Computed values

| Crystal | Space group | Theory | Net moment [μB/atom] |
|---|---|---|---|
| V$_{3}$MnS$_{6}$ | P6$_{3}$22 | DFT-r2SCAN | 0.00 |
| PuO$_{5}$N | Imm2 | r2SCAN+rVV10 | 0.00 |
| CrTa$_{5}$ | C2/m | DFT-r2SCAN | 0.00 |
| Pt$_{2}$Ni$_{2}$V | C2/c | DFT-r2SCAN | 0.00 |
| Ti$_{3}$CuLa$_{2}$Sr$_{2}$O$_{12}$ | P4/mmm | DFT-r2SCAN | 0.00 |
| Sc4FeAu3 | P4/mmm | DFT-r2SCAN | 0.13 |
| K2LaNpTe4 | P2/m | r2SCAN+rVV10 | 0.50 |
| CoY$_{6}$Se$_{5}$ | C2/m | DFT-r2SCAN | 0.08 |
| MnMgSb | P4/nmm | DFT-r2SCAN | 0.00 |
| NbUBa$_{2}$O$_{6}$ | C2/m | r2SCAN+U | 0.30 |
| CuCaTeO$_{5}$ | C2/c | DFT-r2SCAN | 0.00 |
| C$_{8}$H$_{24}$FeGe$_{4}$N$_{2}$S$_{10}$ | I$\bar{4}$ | r2SCAN+rVV10 | 0.00 |